When the aqueous cleavage of the Si-O bond of Si(OSiH3)2(OCH3)-OSiH3 (a cluster model of SiO2) by F⁻ (3 further explicit waters, etchant at 1 mol/L, associative path) is calculated with LC-ωPBE-D3(BJ)/SMD//B3LYP-D4 (remark: this method missed its lab check; the change with temperature is unreliable), the per-bond log10 TST rate (rate in s⁻¹) for 1 M etchant at T = 80 °C is -2.5.

We ran optB88-vdW//rev-vdW-DF2 on the reaction Rh(EtCp)(chd)* + O* → Rh(chd)* + cyclo[C(CH2CH3)(O)CHCHCHCH]* on Rh(111) (chd: 1,3-cyclohexadiene) (remark: this method puts whole depositions too far uphill) and found that its surface reaction energy ΔE, each adsorbate in its own cell is -1.05 eV.

When an O atom (in C5H13O2Si; bonded to C and Si; one of 2 alike) of the adsorbed product of the step Si-H* + Si(nPr)(OMe)3 → Si-Si(nPr)(OMe)2* + MeOH on H–Si(100)(2×1) with one Si–H bond per dimer atom (at a coverage of 0.85/nm²) is calculated with HSE06 ΔSCF on r2SCAN+rVV10 geometries (remark: its lab check passed, but had no case like this; the product may have lower forms), the O 1s binding energy (referenced to the vacuum level of the adsorbate-free surface, calibrated to one measured line) is 536.66 eV.

We ran ωB97M-V/SMD//B3LYP-D4 with no outer waters on the aqueous species Cd(C₂H₇NO)(H₂O)₄²⁺ (octahedral, singlet, ligand bound by 1 alcohol OH and 1 amine N, protonated at coordinated alcohol O; ligand, in any protonation state: ethanolamine) and found that its Cd–N(amino) WBI is 0.20, its Wiberg bond order from Cd to the ligand's alcohol OH is 0.08, its lowest Cd–OH2 Wiberg bond index is 0.09 and its largest Wiberg index between cadmium and any aqua ligand is 0.11.

We ran detailed balance with unit sticking on r2SCAN+rVV10//rev-vdW-DF2 on HMe-amd adsorbed on Al/Ir-terminated IrAl(110) (HMe-amd: N,N'-dimethylacetamidine) (remark: the same calculation in rev-vdW-DF2 missed its lab check on binding energies) and found that its log10(k_des/s⁻¹) at 200 °C is 1.5, its log10(k_des/s⁻¹) at 300 °C is 4.8 and its log10(k_des/s⁻¹) at 400 °C is 7.0.

When V_Si near the interface of SiO₂ on the polar faces of 4H-SiC (site bound to 4 C in 4H-SiC, 1.3 Å from interface 2, where its (000-1) carbon face meets SiO₂) is calculated with HSE06 hybrid DFT (remark: one site in one model; the defect moves or rebonds away from this site; this method missed its lab check), the C-13 A_iso for the atom with the most unpaired spin in the -1 charge state is 123.6 MHz.

We ran rev-vdW-DF2 on Ti(C₂H₄)(CH₃)Cl₂* → Ti(CH₃)Cl₂* + C₂H₄* on Al-terminated Al₃Ti(110) (remark: this method puts whole depositions too far uphill) and found that its surface reaction energy ΔE, each adsorbate in its own cell is 0.47 eV.

When an O atom (bonded to 4 In; 2.07 Å from the defect) at interstitial H (charge -1; as a hydroxyl; nearest metals In at 2.4 Å, In at 2.5 Å, In at 2.8 Å, In at 2.9 Å and In at 2.9 Å) in amorphous oxide with a metal composition of In:Ga:Zn = 4:1:1 is calculated with LAK on r2SCAN geometries (remark: such values missed their lab check; a learned potential made the glass; it may ionize in a larger cell; metals trap two of the electrons, and in HSE06 such forms are almost never as stable as charge +1; includes a lasting rearrangement of the glass), the ¹⁷O quadrupolar coupling constant C_Q is 2.68 MHz.